Formula, Space group, Case, Functional, Computed smallest direct gap [eV]
YSc2AlN4, C2/m, -1% biaxial strain in the (100) plane, LDA, 1.041
InGa3Se2S2, P3m1, -, r2SCAN+D4, 1.526
ordered MoS1.25Te0.75, Pm, +3% uniaxial strain along [010], HSE06@PBE, 1.517
La2OSe2, Pnma, on the lattice of Gd2OSe2, PBEsol, 1.202